1. lead ruthenium fluoride (PbRuF₆) (P-1): derived from the RPA on formation and cohesion (on r2SCAN's orbitals) RPA-calculated energy of formation per atom of fluorine -2.65 eV